Calculated properties

Cr at the Cu Σ3 (111)[1-10] symmetric tilt GB (fcc), 0.66 nm² per solute atom by r2SCAN (remark: this method missed its lab check) -> solute segregation energy to the lowest-energy site from a substitutional site in bulk Cu (negative if bound) 0.03 eV